SevenNet-l3i5 (machine-learned potential) predicts that Mo$_3$Nb$_5$ in P4/mmm, #123 (+2% biaxial strain parallel to (100), zero out-of-plane strain) has a ΔE vs. the undeformed cell of 17.84 meV atom⁻¹ and a mean in-plane normal stress in the tension-positive convention of 7.849 GPa.
PBEsol predicts that Cd$_3$PBrI$_2$ in Pm, #6 (under uniaxial strain of +0.75% in the [010] direction) has a ΔE vs. the undeformed cell of 0.204 meV atom⁻¹ and an applied uniaxial stress (σ > 0 for tension) of 0.257 GPa.
MACE-MPA-0+D3(BJ) (machine-learned potential) gives ZrS$_3$ in P2$_1$/m, #11 (under uniaxial strain of +0.75% in the [100] direction) a ΔE vs. the undeformed cell of 0.394 meV atom⁻¹ and an applied uniaxial stress (σ > 0 for tension) of 0.801 GPa.
BEEF-vdW gives SrBa$_2$H$_3$O$_3$Br$_3$ in R3, #146 (+2% strain along the [11$\bar{2}$0] axis, no transverse cell relaxation) a ΔE vs. the undeformed cell of 1.231 meV atom⁻¹ and an applied uniaxial stress (σ > 0 for tension) of 1.037 GPa.